When gaseous CoCp(vtms)⁺ (quartet, cation of: (cyclopentadienyl)(vinyltrimethylsilane)cobalt) is calculated with r²SCAN-D4//ωB97X-D3(BJ) (remark: a ground state's spin is unsure), the electronic energy of the doublet relative to the quartet is -0.42 eV.

We ran B2GP-PLYP-D3(BJ)//ωB97X-D3(BJ) on gaseous Co(acac)(C4H6)⁺ (quartet, cation of: (acetylacetonato)(butadiene)cobalt) (remark: a ground state's spin is unsure) and found that its electronic energy of the doublet relative to the quartet is 0.37 eV.